DFT results

According to LDA, a (010) slab of Zr2CoNi intermetallic (space group P2_1/m, monoclinic) (film thickness 8.0 Å) has a work function φ of 4.21 eV. According to GAM, a (10-10) slab of SrPd2Al intermetallic (space group P6_3/mmc, hexagonal) (film thickness 3.8 Å) has a work function φ of 3.08 eV. At the HSE06 level, a film with its surfaces parallel to the (100) planes of IrSn4 intermetallic (thickness t ≈ 13 Å) shows a work function φ of 4.27 eV. At the GGA-PBEsol level, a (010) slab of AgCu5 intermetallic (space group Cmmm, orthorhombic) (film thickness 16.4 Å) shows a work function φ of 4.61 eV. At the HSE06 level, a (110) slab of MgRuIn2 intermetallic (space group Cmcm, orthorhombic) (film thickness 9.7 Å) shows a work function φ of 3.62 eV. At the rev-vdW-DF2 level, a (010) slab of Sr2PdAuIn4 intermetallic (space group Amm2, orthorhombic) (film thickness 6.8 Å) shows a work function φ of 3.56 eV. At the HSE06 level, the (100) surface of InGaSSe (space group P2/m) (14.2 Å film) (remark: doubtful) shows a work function φ of 5.46 eV. According to GGA-PBEsol, a (100) slab of LaPt intermetallic (space group Cmcm, orthorhombic) (film thickness 5.9 Å) (remark: doubtful) has a work function φ of 3.27 eV. According to r²SCAN+rVV10, a (001) slab of PdAu2Al6 intermetallic (space group Immm, orthorhombic) (film thickness 12.6 Å) has a work function φ of 4.63 eV. At the rev-vdW-DF2 level, a (001) slab of Ba2CuO4 (barium copper oxide) (space group I4/mmm, tetragonal) (film thickness 12.8 Å) shows a work function φ of 3.41 eV. At the rVV10 level, an isolated sheet of TaPdNiTe3 (tantalum palladium nickel telluride) (space group P2_1/m, monoclinic) (2L) shows a work function φ of 4.69 eV. At the HSEsol level, a film with its surfaces parallel to the (110) planes of CuAl5 intermetallic (approximately 9 Å thick, {111} in cubic notation, with indium replacing the outermost aluminum) shows a work function φ of 4.13 eV. At the LDA level, a sheet of TiSnSSe3 (space group Pm) (2 layers) shows a work function φ of 6.02 eV. According to GGA-PBEsol, a (100) slab of Pt2Au3Ag2 intermetallic (space group C2/m, monoclinic) (film thickness 9.5 Å) has a work function φ of 5.34 eV. According to HSE03, a (11-20) slab of CoAl intermetallic (space group P3m1, trigonal) (film thickness 4.0 Å) has a work function φ of 4.17 eV. At the optPBE-vdW level, a film with its surfaces parallel to the (10-10) planes of KSrBi intermetallic (thickness ≈ 10 Å, As substituted for the outermost Bi) shows a work function φ of 3.47 eV. At the rMS-RPBEl level, a film with its surfaces parallel to the (001) planes of La3Pt3P2 (lanthanum platinum phosphide) (slab thickness of about 8 Å, indexed in the ordered cell, Pt atoms nearest the surface replaced with Ag) shows a work function φ of 3.29 eV. At the HISS level, a (100) slab of EuCuGa3 intermetallic (space group I4mm, tetragonal) (film thickness 4.2 Å) (remark: not the ground state) shows a work function φ of 4.11 eV. According to AM05, the (110) surface of Co2NiAg (space group P4mm) (7.3 Å film) has a work function φ of 4.32 eV. At the rVV10 level, a sheet of HfTa2Se6 (space group C2/m) (1 layer) shows a work function φ of 4.99 eV. At the r²SCAN level, a (11-20) slab of ZrNiSi (zirconium nickel silicide) (space group P6_3mc, hexagonal) (film thickness 6.0 Å) (remark: doubtful: the cells may differ in a second way, such as a distortion that only some of them made, so their differences needn't come from the stated change) shows a work function φ of 4.31 eV. According to GGA-PBEsol, the (001) surface of Ba7GaBi2O2 (space group I4/mmm) (14.4 Å film) has a work function φ of 2.56 eV. At the GGA-PBEsol level, a (010) slab of double perovskite La2ZnRhO6 (film thickness 8.5 Å) shows a work function φ of 5.04 eV. At the r²SCAN level, the (10-10) surface of AuPd2InSn2 (space group P-3m1) (15.9 Å film) (remark: doubtful: the cells may differ in a second way, such as a distortion that only some of them made, so their differences needn't come from the stated change) shows a work function φ of 4.67 eV.